{"compound": "AlBiO3", "space_group": "C2/m", "system": "+2% biaxial strain in the (001) plane, other dimensions held", "method": "PET-OMat-S+D3(BJ) (machine-learned potential)", "energy relative to the unstrained cell [meV/atom]": 8.109, "mean in-plane stress, positive in tension [GPa]": 4.968}
{"compound": "Pd7Al", "space_group": "I4/mmm", "system": "+0.8% biaxial strain in the (001) plane", "method": "MEAM (force field)", "energy relative to the unstrained cell [meV/atom]": 1.181, "mean in-plane stress, positive in tension [GPa]": 1.768}
{"compound": "RhCu2Al4", "space_group": "Cmmm", "system": "+2% biaxial strain in (001), no Poisson relaxation", "method": "PET-OMat-S (machine-learned potential)", "energy relative to the unstrained cell [meV/atom]": 10.64, "mean in-plane stress, positive in tension [GPa]": 5.593}
{"compound": "tetradymite (Bi2Te2S)", "system": "under +4.5% shear between [1-100] and [0001]", "method": "PBEsol+D3(BJ)", "energy relative to the unstrained cell [meV/atom]": 6.906, "shear stress [GPa]": 1.493}
{"compound": "MnAlB", "space_group": "C2/m", "system": "+2.4% biaxial strain parallel to (001)", "method": "PET-OMat-S (machine-learned potential)", "energy relative to the unstrained cell [meV/atom]": 9.673, "mean in-plane stress, positive in tension [GPa]": 5.994}
{"compound": "Pb4Cd2TeSSe4", "space_group": "C2", "system": "-0.8% biaxial strain in the (100) plane", "method": "DFT (r2SCAN)", "energy relative to the unstrained cell [meV/atom]": 0.922, "mean in-plane stress, positive in tension [GPa]": -0.606}
{"compound": "TiS2", "system": "2D slab, under an in-plane biaxial strain of +3%", "method": "DFT (LDA)", "energy relative to the unstrained cell [meV/atom]": 15.02, "mean in-plane stress, positive in tension [N/m]": 2.685}
{"compound": "L12 CrPd3", "system": "+1.6% biaxial strain parallel to (001)", "method": "MACE-MPA-0 (machine-learned potential)", "energy relative to the unstrained cell [meV/atom]": 4.405, "mean in-plane stress, positive in tension [GPa]": 2.792}
{"compound": "HfZrNi2Au", "space_group": "Cmmm", "system": "+2% biaxial strain in (001), no Poisson relaxation", "method": "DFT-PBEsol", "energy relative to the unstrained cell [meV/atom]": 14.17, "mean in-plane stress, positive in tension [GPa]": 7.043}
{"compound": "Ti12FeCo3", "space_group": "C2/m", "system": "-3% biaxial strain in (001), no Poisson relaxation", "method": "EAM (force field)", "energy relative to the unstrained cell [meV/atom]": 28.24, "mean in-plane stress, positive in tension [GPa]": -10.09}
{"compound": "LaAgSeSO8", "space_group": "P3m1", "system": "+1.2% biaxial strain parallel to (0001)", "method": "PET-MAD-S 1.6 (machine-learned potential)", "energy relative to the unstrained cell [meV/atom]": 1.380, "mean in-plane stress, positive in tension [GPa]": 1.133}
{"compound": "MgHg7S4Se4", "space_group": "P3m1", "system": "+1.2% biaxial strain in the (11-20) plane", "method": "DFT (r2SCAN)", "energy relative to the unstrained cell [meV/atom]": 1.615, "mean in-plane stress, positive in tension [GPa]": 0.833}
{"compound": "Ba3Be3As2PH3", "space_group": "R3", "system": "+1.6% biaxial strain parallel to (10-10)", "method": "DFT (r2SCAN)", "energy relative to the unstrained cell [meV/atom]": 3.391, "mean in-plane stress, positive in tension [GPa]": 1.924}
{"compound": "W3CrB4", "space_group": "Imm2", "system": "uniaxial strain ε = +1.5% along [100]", "method": "MACE-MPA-0 (machine-learned potential)", "energy relative to the unstrained cell [meV/atom]": 2.897, "uniaxial stress, positive in tension [GPa]": 6.163}
{"compound": "C6H6N4O2", "space_group": "P-1", "system": "-1% biaxial strain parallel to (100)", "method": "rVV10", "energy relative to the unstrained cell [meV/atom]": 0.135, "mean in-plane stress, positive in tension [GPa]": -0.462}
{"compound": "GeAs2Te4", "space_group": "R-3m", "system": "+1% biaxial strain parallel to (0001)", "method": "r2SCAN+rVV10", "energy relative to the unstrained cell [meV/atom]": 1.618, "mean in-plane stress, positive in tension [GPa]": 0.939}
{"compound": "wurtzite ZnSe", "system": "uniaxial strain ε = +3% along [11-20]", "method": "Stillinger-Weber (force field)", "energy relative to the unstrained cell [meV/atom]": 5.161, "uniaxial stress, positive in tension [GPa]": 2.556}
{"compound": "β-BeO", "system": "uniaxial strain ε = -2% along [100]", "method": "MACE-MPA-0 (machine-learned potential)", "energy relative to the unstrained cell [meV/atom]": 2.610, "uniaxial stress, positive in tension [GPa]": -5.839}
{"compound": "AgCd2GaSe4", "space_group": "Cm", "system": "+2% biaxial strain in the (010) plane, other dimensions held", "method": "DFT-PBEsol", "energy relative to the unstrained cell [meV/atom]": 6.676, "mean in-plane stress, positive in tension [GPa]": 2.134}
{"compound": "MoRu12", "space_group": "Im-3", "system": "+1.5% biaxial strain parallel to (001)", "method": "PET-OMat-S (machine-learned potential)", "energy relative to the unstrained cell [meV/atom]": 9.188, "mean in-plane stress, positive in tension [GPa]": 6.502}
{"compound": "hexagonal ZnTiO3", "system": "uniaxial strain ε = -0.5% along [0001]", "method": "rigid-ion Morse (force field)", "energy relative to the unstrained cell [meV/atom]": 0.201, "uniaxial stress, positive in tension [GPa]": -1.255}
{"compound": "Na2TlNbO4", "space_group": "I-42m", "system": "-1% biaxial strain parallel to (110)", "method": "MACE-MPA-0+D3(BJ) (machine-learned potential)", "energy relative to the unstrained cell [meV/atom]": 0.341, "mean in-plane stress, positive in tension [GPa]": -0.327}
{"compound": "Cd7Se3Te4", "space_group": "R3m", "system": "under +1.2% shear between [1-100] and [0001]", "method": "DFT-PBEsol", "energy relative to the unstrained cell [meV/atom]": 0.177, "shear stress [GPa]": 0.150}
{"compound": "LiLuO2", "space_group": "I41/amd", "system": "+1.5% biaxial strain in (110), no Poisson relaxation", "method": "PET-OMat-S (machine-learned potential)", "energy relative to the unstrained cell [meV/atom]": 4.284, "mean in-plane stress, positive in tension [GPa]": 3.765}